First-principles data

We ran RPBE + harmonic transition-state theory on rescaled rev-vdW-DF2 geometries and vibrations on outward diffusion of N at the Ru(10-10) surface (the most weakly bound atom of an adsorbed layer of 10.1 N atoms/nm² (7 per cell), with the others left on the surface, from its most stable site up to 2.15 Å deep to that on the surface) (remark: not checked against measurements; metastable, as a structure with another adatom moved lies lower; the saddle leads to a state with another adatom moved) and found that its log10 of the rate constant in s⁻¹ (200 °C) is 10.0, its log10 of the rate constant in s⁻¹ (300 °C) is 10.6 and its log10 of the rate constant in s⁻¹ (400 °C) is 11.0. We ran r²SCAN+rVV10 on the ligand transfer F* + Al(CH3)3 → CH3* + AlF(CH3)2, which hands CH3 to a top La atom (originally bonded to 9 F; already with 1 CH3 in place of as many F) on LaF3 (0001) surface (1.33 nm² supercell) (remark: this method missed its lab check on barriers; a higher saddle may lie on the way; a lower path may exist; the ligand ends on another atom) and found that its overall barrier (largest rise from any state to a later one, desorption included) is 2.37 eV. When an O atom (bonded to 2 In and 2 Zn; 3.80 Å from the defect) at interstitial H (charge -1; as H on metal; nearest metals In at 1.8 Å, In at 1.9 Å, Zn at 2.9 Å, In at 3.0 Å and In at 3.2 Å) in non-crystalline In-Zn oxide of metal composition In:Zn = 2:1 is calculated with DFT-r2SCAN (remark: not checked against measurements; a learned potential made the glass; usually not the lowest form at this charge; without the cell's charged background, about 0.2 eV higher per unit of positive charge; with the core hole its sign may differ), the initial-state O 1s binding-energy shift (relative to its element's mean in the defect-free film) is -0.07 eV and the initial-state O 1s binding-energy shift (relative to the same atom without the defect) is 0.07 eV. We ran DFT (LDA) on a bilayer of SnSSe (Se-Sn-S from the bottom) on SnSSe (S-Sn-Se from the bottom) in AbC AbC stacking (sites lettered from the bottom, anions in capitals) (remark: not checked against measurements) and found that its interlayer spacing between the facing atomic planes is 2.845 Å, its interlayer shear mode of rigid layers is 21.1 cm-1 and its interlayer breathing mode of rigid layers is 31.0 cm-1.